Simulation summary

According to DFT-r2SCAN, cubic Re2WLu (space group Pm-3m, No. 221) (NSP calculation) has a V/N of 17 Å^3/atom. According to DFT-r2SCAN, monoclinic OsAsTe (space group P2_1/c, No. 14) has a modulus of rigidity of 99 GPa and an elastic modulus of 242 GPa. According to DFT-r2SCAN, RbScCl2F2 (space group P4/mmm) has a formation enthalpy of -3.2 eV per atom. According to r2SCAN+D4, orthorhombic ScH6B (space group Ibam, No. 72) has a V/N of 7 Å^3/atom. According to r2SCAN+U, monoclinic TiNa3Cl6 (space group P2_1/c, No. 14) has a calculated density of 2.38 g/cm^3 and an energy above the convex hull of competing phases of 2 meV/atom. At the DFT-r2SCAN level, LaRuRh2Ge2 (space group Cmmm) shows a calculated density of 9.36 g/cm^3, an energy above the convex hull of competing phases of 56 meV/atom, a cohesive energy per atom of 5.57 eV per atom and a DOS at EF of 0.33 per eV per atom. According to r2SCAN+U+rVV10, monoclinic Co2RbO3 (space group Cc, No. 9) has a V/N of 14 Å^3/atom. At the r2SCAN+U level, monoclinic MnZnF4 (space group P2/c, No. 13) shows a calculated density of 4.49 g/cm^3 and an energy above the convex hull of competing phases of 2 meV/atom.